indium phosphide (InP), O_{P}-O_{P} complex, charge +1, spin 1/2, about Cs symmetry, nucleus: P with 4 In at 2.55 to 2.58 Å, 6.14 Å from the atom with the most spin by DD-PBE0 on HSE06 geometries (remark: this charge is never the stable one; the isotropic part lacks core polarization) => A_iso(³¹P) 5.39 MHz, anisotropic part of the ³¹P hyperfine tensor, (A∥ − a_iso)/2 3.74 MHz
gallium phosphide (GaP), O_{P}-V_{Ga} complex, charge -1, spin 1/2, about C1 symmetry, nucleus: P with 3 Ga at 2.33 to 2.37 Å, with the most spin by DD-PBE0 on HSE06 geometries (remark: the isotropic part lacks core polarization) => A_iso(³¹P) 454 MHz, anisotropic part of the ³¹P hyperfine tensor, (A∥ − a_iso)/2 121 MHz